Calculated properties

Calculations on the (111) surface of W₃Ni in Pm3̄m, cubic (6.7 Å thick film) with DFT-PBEsol yield a specific surface energy of 3.12 J/m^2.